We ran r2SCAN+rVV10 on BaPtAs₂ [P2/m] and found that its average interband dielectric loss factor ε″ over the 800–2500 nm band is 5.3.